DFT results

When tetragonal SnNi₃ in I4/mmm, No. 139 is calculated with PET-MAD-S 1.6 (machine-learned potential), the min. optical phonon freq. at Γ (imag. as negative) is 151.2 cm-1.
We ran PBEsol on V2W in I4/mmm and found that its mean atomic volume is 13.8 Å³/atom.
When tetragonal CuSbSn in P4/nmm, No. 129 is calculated with LDA (remark: doubtful), the DOS within ~0.2 eV of EF is 0.298 states/eV per atom.
When rhombohedral AlPdSrBa in R3m, No. 160 is calculated with PET-OMat-S (machine-learned potential), the min. optical phonon freq. at Γ (imag. as negative) is 48.72 cm-1.
When orthorhombic Ni₄LaSi in Cmmm, No. 65 is calculated with r2SCAN, the DOS within ~0.4 eV of EF is 0.586 states/eV per atom.
We ran HSE06 on tetragonal AlInScZr in I4/mmm, No. 139 and found that its formation energy per atom is -0.46 eV/atom.
When monoclinic In₄Se₅S in Cm, No. 8 is calculated with rVV10, the mean atomic volume is 26.5 Å³/atom.
We ran optB88-vdW on monoclinic Al₆PtRu₅ in C2/m, No. 12 (remark: doubtful: it includes the strain energy of another functional's geometry) and found that its mixing energy relative to RuAl and PtAl in the Pm-3m structure is -63.89 meV/atom.